Computed values

Calculations on an α-In2Se3-type monolayer of AlGaS2Se (S-Al-Se-Ga-S from the bottom) (the polar form is the one with its fourfold metal below, uniform polarization reversal at fixed lattice, starting with the fourfold metal below and sixfold above, s is the path length over all atoms) with r2SCAN+rVV10 (remark: not checked against measurements) yield an electrostatic potential difference at s = 4.58 Å (top vacuum minus bottom vacuum) of 1.83 V.